First-principles data

Bi8S3 in #166 was studied in r2SCAN+rVV10, where its 6s-projected local density of states at the Fermi level per eV per bismuth atom equals 0.006, its 6p-projected local density of states at the Fermi level per eV per bismuth atom equals 0.065 and its 3p-projected local density of states at the Fermi level per eV per sulfur atom equals 0.019.
Within r²SCAN, Pd12Zn3In in #123 is found to have a 4d-projected local density of states at the Fermi level per eV per palladium atom of 1.01, a 3d-projected local density of states at the Fermi level per eV per zinc atom of 0.019, a 5s-projected local density of states at the Fermi level per eV per indium atom of 0.20 and a 5p-projected local density of states at the Fermi level per eV per indium atom of 0.17.
Within r²SCAN, Ni2CoS3 in #156 is found to have a 3d-projected local density of states at the Fermi level per eV per nickel atom of 0.72, a 3d-projected local density of states at the Fermi level per eV per cobalt atom of 0.20 and a 3p-projected local density of states at the Fermi level per eV per sulfur atom of 0.35.
Within r²SCAN, Co4PtAl5 in #123 is found to have a 3d-projected local density of states at the Fermi level per eV per cobalt atom of 0.34, a 5d-projected local density of states at the Fermi level per eV per platinum atom of 0.25 and a 3p-projected local density of states at the Fermi level per eV per aluminum atom of 0.13.